crystal; symmetry; system; functional; remark; result
Mg-doped InAs (F-43m, 2.8×10²⁰ cm⁻³, 1.56% of In sites substituted); -; dopants: neutral and periodic, lattice: undoped r2SCAN+rVV10, site symmetry: -43m; r²SCAN; not checked against measurements; "average distance from Mg to its nearest neighbors 2.582 Å; Mg off-center displacement 0.00 Å; mean radius R1 of the replaced atom's first coordination shell in the dopant-free host 2.634 Å"
HF adsorbed on bare TiN(111), ending in Ti; -; coverage 1.08 per nm², reacted: split into F (on Ti) and H (on Ti), 1 F-H bond opened; r²SCAN+rVV10; "this method missed its lab check; the slab's magnetism is unchecked; the slab's magnetism is probably much exaggerated; other products may be lower"; ΔE_ads, reactive, from the gas phase (exothermic < 0) -4.15 eV
adsorbate-free Mo(110); -; "C atom (bonded to O and Co, and to 3 Mo of the surface; one of 2 alike) of intact adsorbed CoCp(CO)2, adsorbate coverage of 0.89 per nm²"; PBEsol ΔSCF on r²SCAN+rVV10 geometries; not checked against measurements; C 1s CLS (ref. C bonded to O and Co in gaseous Co(C5H5)(CO)2, work function of the adsorbate-free surface added) -3.22 eV
titanium carbosilicide; P6_3/mmc; Cu substituting for Si (Cu_Si); PBEsol on r²SCAN geometries; not checked against measurements; heat of solution of copper (references: bulk Cu and bulk Si) 1.49 eV
dimethylaluminium chloride adsorbed on adsorbate-free MgO(100); -; molecular adsorption, coverage 0.71 nm⁻²; r²SCAN+rVV10; -; "Q_Bader(adsorbate), net -0.06 e; ΔE_vac on adsorption 0.70 eV"
H-transfer step from adsorbed AlH2 to the Pt(111) surface, AlH2* → AlH* + H*; -; -; harmonic transition-state theory on r²SCAN+rVV10//rev-vdW-DF2; the same calculation in rev-vdW-DF2 missed its lab check on barriers; log10(k_rev/s⁻¹) at 300 °C, per site at unit coverages 8.5
bare W(110); -; "MoCl5 adsorbed on a full inhibitor layer of 1,2,4-triazole (bound by triazole → C2H3N3*; 2.7 per nm²), 1.48 nm² cell, gas at 10 Pa"; transition-state theory on r²SCAN+rVV10; "not checked against measurements; the inhibitors move aside, over an unknown barrier; with estimated vibrations"; log10 of the fractional coverage of physisorbed or chemisorbed intact molecules in equilibrium with the gas at 400 °C, not counting reactions 0.0
niobium disilicide; P6_222; unsupported Ø 0.84 nm nanowire with [2-1-10] axial orientation, made, Nb6Si12 per period, 18 atoms in total; r²SCAN; -; "fraction of bulk bonds broken in the ideal cut (bond cutoff 3.14 Å) 33 %; fraction of undercoordinated atoms in the ideal bulk-cut structure 78 %"
the reaction SiI* → I* + Si* on Si-terminated TaSi2(10-12); -; -; harmonic transition-state theory on r²SCAN+rVV10//rev-vdW-DF2; "the same calculation in rev-vdW-DF2 missed its lab check on barriers; the surface itself rearranges; the saddle is mainly another motion than the bond's breaking"; log10(k_rev/s⁻¹) at 300 °C, per site at unit coverages 5.3
PtAl2; Fm-3m; slip by 1/2[1-10] on (110), between atomic planes 2.09 Å apart; RPBE on r²SCAN geometries; not checked against measurements; unstable stacking fault energy γ_usf with relaxation only normal to the slip plane 1238 mJ/m²
the gas-phase reaction Zr(N(CH3)2)4 + Si(NH2)4 → Zr(NHSi(NH2)3)(N(CH3)2)3 + HN(CH3)2; -; "second reactant: a molecular model of an amino group; surface modeled: silicon nitride"; r²SCAN-D4//ωB97X-D3(BJ); "not checked against measurements; the new group bends back onto the metal, which a surface may not allow"; heat of reaction ΔH at 298 K -34.0 kJ/mol
a-InGaZnO4 at a low density of 5.53 g/cm³; -; "In atom (bonded to 5 O; 3.46 Å from the defect) at an O vacancy holding one H (charge -1; as H on metal; the missing O was bonded to 1 In and 2 Ga; nearest metals Ga at 1.6 Å, In at 2.1 Å, Ga at 2.5 Å, Zn at 3.4 Å and In at 3.5 Å)"; r²SCAN; "such values missed their lab check, which had only other elements; a learned potential made the glass; metals trap two of the electrons, and in HSE06 such forms are almost never as stable as charge +1; includes a lasting rearrangement of the glass"; "C_Q(¹¹⁵In) 278 MHz; quadrupole asymmetry parameter η 0.45"
magnesium zinc oxide (MgZnO2); Pmc2_1; As substituting for Zn (As_Zn), chemically ordered alloy; r²SCAN; -; "Bader charge of the As atom in charge state +3 2.80 e; Bader charge of the As atom in charge state +1 1.72 e"
HCl on fluorinated α-Al2O3(0001) with 15.3 bridging F/nm²; -; molecular adsorption, coverage 0.73 nm⁻²; r²SCAN+rVV10; -; "deformation energy of the surface 0.00 eV; molecular deformation energy on adsorption 0.00 eV; interaction energy of the deformed adsorbate and surface -0.15 eV; dispersion component of the adsorption energy from the nonlocal correlation functional -0.09 eV; change in zero-point vibrational energy on adsorption 0.02 eV; harmonic wavenumber of the highest-frequency adsorbate mode 2961 cm⁻¹"
aqueous [Mg(C2H3O2)(H2O)5]⁺; -; "octahedral, singlet, ligand bound by 1 carboxyl O; ligand, in any protonation state: acetate"; ωB97M-V/SMD//B3LYP-D4 with no outer waters; -; "ε_HOMO -10.234 eV; lowest unoccupied MO energy (orbital may be spatially diffuse) 0.463 eV; ΔG_solv (implicit solvent) -345.3 kJ/mol; electric dipole moment μ (centre-of-mass origin) 14.81 D"
Ru(chd) adsorbed on Ru(10-15); -; chd: 1,3-cyclohexadiene; RPBE//rev-vdW-DF2; the same calculation in rev-vdW-DF2 missed its lab check; E_form (ref. Ru(s), CH4(g), H2(g)) 6.06 eV
the gas-phase reaction In(OiPr)3 + NH3 → In(NH2)(OiPr)2 + iPrOH; -; -; transition-state theory on PBE0-D3(BJ); "not checked against measurements; the saddle lies below the separated products; the reactants first form a complex; the barrier from the reactants' complex may be much higher"; "log10 of the pseudo-first-order rate constant in s⁻¹ at 100 Pa of co-reactant and 200 °C 6.9; log10 of the pseudo-first-order rate constant in s⁻¹ at 100 Pa of co-reactant and 300 °C 6.1; log10 of the pseudo-first-order rate constant in s⁻¹ at 100 Pa of co-reactant and 400 °C 5.6"
oxygen interstitial defect in amorphous In-Ga-Zn oxide of metal composition In:Ga:Zn = 5:1:3; -; at a site where it rests at charge 0 as a peroxide ion, with O bonded to In at 2.17 Å, In at 2.21 Å, and O bonded to Zn at 2.00 Å, Zn at 2.07 Å, Zn at 2.19 Å, Fermi level at the conduction band minimum, against ½O2; HISS; "a learned potential made the glass; not checked against measurements, and a related check on crystals missed; a single hole may be bound too weakly; one site in one model"; E_f (q = -1) -0.39 eV
substitutional Zr on the Se site in freestanding 1T-ZrSe2 monolayer; -; -; HSE06; "the same atoms are lower as another defect; the spin is unsure; such sites, shapes and spins missed their lab check"; overall spin moment when the charge is +2 2 μ_B
pristine p(2×2)-reconstructed Si(100) with buckled dimers; -; "C atom (bonded to H and C, and to Si of the surface; one of 2 alike) of intact adsorbed C2H2, adsorbate coverage of 0.85 per nm²"; PBEsol ΔSCF on r²SCAN+rVV10 geometries; less sure, as electrons probably drifted into a level that the hole pulls down; C 1s XPS binding energy referred to the vacuum level of the surface before adsorption and calibrated to a single measured peak 288.85 eV
the gas-phase reaction TiCp2(OiPr)2 → TiCp2(OiPr) + OiPr; -; -; a collision-limit estimate on PBE0-D3(BJ); not checked against measurements; "upper bound on log10(k∞/s⁻¹) at 200 °C -8.0; upper bound on log10(k∞/s⁻¹) at 300 °C -3.0; upper bound on log10(k∞/s⁻¹) at 400 °C 0.5"
SiH2SiH2(a) → 2 SiH2(a) step on a tetragonal MoSi2(112) slab with Si termination; -; -; rev-vdW-DF2; -; "length of the breaking Si-Si bond at the TS 2.71 Å; magnitude of the imaginary vibrational wavenumber at the saddle point, slab kept rigid 63 cm⁻¹; transition-state net Bader charge of the adsorbate 0.05 e; ΔE_ZPE‡ for the forward reaction -0.02 eV"
wurtzite Al0.67Sc0.33N with La on 8.33% of the cation sites; -; (0001) film at -3% biaxial strain, one quasi-random Al28Sc16La4N48 cell; LDA; the same calculation in r2SCAN+rVV10 missed its lab check; k_t² 10.8 %
the reaction SiH3I* → SiH2I* + H* on Si-terminated IrSi(011) (axes b < a < c); -; -; r²SCAN+rVV10//rev-vdW-DF2; not checked against measurements; ΔE of reaction with adsorbates at infinite separation -2.05 eV